NaGa4, (100) film, about 8 Å thick, with Si for the outermost Ga by DFT-PBEsol => WF 3.42 eV
tetragonal Ge3 Pb2 Sn1(100) (No. 119), 4.5 Å film by DFT (LDA) => EA 4.18 eV
rhombohedral dititanium carbide(11-20) (No. 166), 4.6 Å film by PBE+rVV10L (remark: doubtful: it includes the strain energy of another functional's geometry) => surface energy 3.15 J m⁻²
Ni, (111) film, about 10 Å thick, with Fe for the outermost Ni by DFT-PBE => magnetic moment per atom 1.41 μ_B/atom
orthorhombic Al3 As1 N1 P1(010) (No. 44), 5.5 Å film by DFT-PBEsol => surface energy 0.99 J m⁻²
β-zirconium nitride chloride, nanosheet, 1 layer by DFT-HSE06 => EA 4.40 eV
WHfO4 (Pmmm), (010) surface, 10.3 Å film by DFT-PBE => WF 5.59 eV
K2ReI3Cl3 (Fmm2) by RPBE => magnetic moment per atom 0.33 μ_B/atom